Within RPBE//rev-vdW-DF2, the surface reaction H₂* + F* → HF* + H* on the Al/Ir-terminated IrAl(110) surface (remark: only an estimate, as no saddle converged) is found to have an activation barrier from the separately adsorbed reactants of 0.05 eV.
NCCN(a) → CCN(a) + N(a) on the Ir(211) facet was studied in optB88-vdW//rev-vdW-DF2 (remark: not checked against measurements), where its reaction energy (each species adsorbed separately) equals -0.92 eV.
Within r2SCAN meta-GGA, Al on Si's site next to interstitial C in diamond cubic Si (Fd-3m) (charge -1, Cs symmetry, local vibrational mode: the 3rd highest of 3, mostly of atoms other than the defect's C) is found to have a harmonic wavenumber of 541 cm-1 and a harmonic wavenumber (64-site cell, one k-point) of 539 cm-1.
the (534) symmetric tilt boundary with a Σ25 misorientation about [112̄] in BCC tungsten was studied in r2SCAN meta-GGA (remark: not checked against measurements), where its work of separation equals 5.27 J/m².
Within ωB97M-V/C-PCM//B3LYP-D4 with no outer waters and a literature proton hydration energy, the aqueous equilibrium N2H6²⁺ ⇌ N2H5⁺ + H⁺ (ligand, in any protonation state: hydrazine) (remark: the same calculation in ωB97M-V/SMD missed its lab check) is found to have a pKa at 25 °C of -16.1.
Within PBE0-D3(BJ)/SMD//B3LYP-D4, the breaking of the Si–N bond by two molecules of aqueous HF in a Si(OH)₃-NH₂ cluster representing silicon nitride (3 additional explicit water molecules, 1 M preassociated etchant, associative pathway) (remark: this method missed its lab check) is found to have a Gibbs energy of the reactant complex relative to the separated reactants (25 °C) of -13.9 kJ/mol, a Gibbs energy of the first transition state relative to the separated reactants (Si-F forms and H transfer, 25 °C) of 0.9 kJ/mol, a Gibbs energy of the intermediate relative to the separated reactants (adduct, 25 °C) of -42.1 kJ/mol, a Gibbs energy of the second transition state relative to the separated reactants (Si-N breaks, 25 °C) of -23.4 kJ/mol and a Gibbs energy of the product complex relative to the separated reactants (25 °C) of -76.6 kJ/mol.
Within ωB97X-D3(BJ), gaseous In(CF3)3 (name: tris(trifluoromethyl)indium) is found to have a Hirshfeld charge on the In atom of 0.60 e and a Hirshfeld charge on each trifluoromethyl ligand of -0.20 e.
Within ωB97M-V/C-PCM//B3LYP-D4, aqueous-phase oxidation of the Ge-H bond in the Ge(GeH₃)F₂-H cluster model of Ge by the HO₂⁻ anion (explicit solvation by 3 extra waters, 1 molar etchant, oxidation in more than one elementary step) (remark: this method missed its lab check; no saddle was found, so a constrained structure stands in for it) is found to have a Gibbs energy of the first transition state relative to the separated reactants (Ge-O forms, 25 °C) of 22.3 kJ/mol.
Within r²SCAN+rVV10, polar orthorhombic (Pca21) ZrO₂ with Mg on 3.12% of the cation sites and compensating vacancies on 1.56% of the O sites (biaxially strained (+2%) (111) film, single Zr₃₁MgO₆₃ SQS, coherent polarization reversal through the tetragonal structure) is found to have a mean travel of the anions relative to the cations of 0.483 Å and an effective charge of an anion over its travel of -1.96 e.
The reaction Al(C2H5)2* + F* + C2H6(g) → Al(C2H5)3* + HF(g) at a top Al atom (originally bonded to 3 O and 3 F) on fluorinated α-Al₂O₃(0001), θ(F) = 15.3 nm⁻² (periodic surface cell, 1.37 nm² in area) was studied in RPBE//r²SCAN+rVV10 (remark: not checked against measurements), where its reaction energy of the ligand's uptake equals 1.83 eV.
the gas-phase dissociative electron attachment e⁻ + CF2=C=CF2 → C3F3 + F⁻ (parent molecule: tetrafluoroallene) was studied in PBE0-D3(BJ)//ωB97X-D3(BJ) (remark: not checked against measurements), where its thermochemical threshold energy at 0 K equals 1.76 eV.
Within HSE06 ΔSCF on r²SCAN+rVV10 geometries, a Cl atom (in AlClHO; bonded to Al) of the adsorbed product of the step O-AlCl2* + H2O → O-AlCl(OH)* + HCl (earlier: AlCl3 monomer binds at O-H and loses Cl as HCl) on amorphous InGaZnO4 with 6.9 OH per nm² (coverage 0.86 per nm²) (remark: not checked against measurements; one small patch, and a learned potential made the glass; the surface is metastable, as it has a lower form; the product may have lower forms) is found to have a core-level Cl 2p3/2 binding-energy shift (relative to Cl bonded to Al in gaseous AlCl3) of -2.86 eV.
Within r²SCAN+rVV10, the etch step (*N)SiF3 + H2O(g) → *NH + SiF3(OH)(g) (H2O breaking the last Si-N back bond; once the site has reacted with 2 HF; the site also has a dative bond) on β-Si₃N₄ (0001) slab with 6.0 surface NH₂ and 6.0 surface NH per square nanometer (periodic surface cell, 1.50 nm² in area) (remark: the reference surface relaxed to a lower form) is found to have a zero-point correction to the activation barrier (from the adsorbed state) of -0.07 eV, a zero-point correction to the transition-state energy (relative to the separated reactants) of 0.03 eV, a zero-point correction to the adsorption energy before reaction of 0.1 eV and a zero-point correction to the reaction energy (from the separated reactants to the separated products) of 0.06 eV.
Within r²SCAN+rVV10, SiH3(NEt2) adsorbed on α-quartz SiO2(0001) with 9.7 geminal silanols per nm² (undissociated, 0.70 molecules/nm²) is found to have a shortest hydrogen bond (O-H···N, from the surface's H to the acceptor) of 1.60 Å, a largest change in Si-N bond length on adsorption of 0.041 Å and a largest change in C-N bond length on adsorption of 0.025 Å.
the gas-phase dissociative electron attachment e⁻ + ZnH(hmds) → Zn(hmds)⁻ + H (hmds: bis(trimethylsilyl)amido) was studied in ωB97M-V//ωB97X-D3(BJ) (remark: not checked against measurements), where its thermochemical threshold energy at 0 K equals 1.72 eV.
Within r2SCAN meta-GGA, an O atom (bonded to 1 In and 2 Ga at 1.85 to 2.28 Å) in amorphous In-Ga-Zn oxide (In:Ga:Zn = 1:2:1) (defect-free, quenched sample 3) (remark: such values missed their lab check; a learned potential made the glass) is found to have a quadrupole coupling C_Q of ¹⁷O of -3.07 MHz and a field-gradient asymmetry η of 0.70.
The reaction Mo(PhEt)2 → C16H19Mo* + H* (by C-H scission; Mo(PhEt)2 = bis(ethylbenzene)molybdenum) at a full inhibitor layer of aniline (bound by aniline → C6H6N* + ½ H2; 2.6 per nm²) on Mo(110) (clean surface) (1.54 nm² supercell, gas pressure 10 Pa) was studied in transition-state theory on r²SCAN+rVV10 (remark: not checked against measurements; a spectator ligand has slipped on or left its metal; an unconfirmed saddle; the inhibitors move aside, over an unknown barrier; with estimated vibrations), where its Arrhenius activation energy of the reaction from the adsorbed state (250 °C) equals 2.46 eV, its log10 of the prefactor of the reaction from the adsorbed state in s⁻¹ (250 °C) equals 12.5 and its log10 of the rate constant of the reaction from the adsorbed state in s⁻¹ (250 °C) equals -11.2.
Within r2SCAN meta-GGA, an O atom (bonded to 4 In; 3.62 Å from the defect) at interstitial H (charge -1; as H on metal; nearest metals Zn at 1.8 Å, In at 1.8 Å, Zn at 3.0 Å, Ga at 3.0 Å and In at 3.0 Å) in In-Ga-Zn oxide (amorphous, 2:1:2 metal atomic ratio) (remark: such values missed their lab check; a learned potential made the glass; usually not the lowest form at this charge; includes a lasting rearrangement of the glass) is found to have a quadrupole coupling C_Q of ¹⁷O of -3.06 MHz and a field-gradient asymmetry η of 0.38.
the aqueous [La(C₄H₄O₆)(H₂O)₇]⁺ ion (capped square antiprismatic, singlet, ligand bound by 2 carboxyl O, protonated at alcohol O ×2; ligand, in any protonation state: L-tartrate) was studied in B3LYP-D4/C-PCM with no outer waters, where its highest harmonic wavenumber equals 3841 cm-1.
Within PBE0-D3(BJ)//ωB97X-D3(BJ), the gas-phase dissociative electron attachment e⁻ + n-C3F7 → C3F6⁻ + F (parent molecule: heptafluoropropyl radical) (remark: not checked against measurements) is found to have a thermochemical threshold energy at 0 K of 2.26 eV.
wurtzite GaN with Ca on 8.33% of the cation sites and Zr on 8.33% of the cation sites (stress-free, one quasi-random Ga40Ca4Zr4N48 cell, uniform polarization reversal through the layered hexagonal structure) was studied in DFT-LDA (remark: the same calculation in r2SCAN+rVV10 missed its lab check; real films switch at far lower fields), where its intrinsic coercive field from the path's steepest slope (forward) equals 30.1 MV/cm and its intrinsic coercive field from the path's steepest slope (backward) equals 27.4 MV/cm.
single Mn atom on a freestanding h-BN sheet, one layer thick, with one B atom removed (where the atom settles on the sheet) was studied in r²SCAN+rVV10 (remark: this method missed its lab check), where its distance from the sheet's mid-plane equals 1.07 Å.
Within RPBE//rev-vdW-DF2, the surface step SiFI₂(ads) → SiI₂(ads) + F(ads) on CsCl-structured RuSi(110) with mixed Ru/Si termination (remark: not checked against measurements) is found to have a reaction energy (each species adsorbed separately) of 1.16 eV.
antipolar orthorhombic (Pbca) Hf0.5Zr0.5O2 with Y on 12.5% of the cation sites, Ti on 6.25% of the cation sites and compensating vacancies on 3.12% of the O sites (stress-free, one quasi-random Hf13Zr13Y4Ti2O62 cell) was studied in r²SCAN+rVV10 (remark: not checked against measurements), where its energy relative to the polar Pca21 phase equals -7.9 meV per formula unit.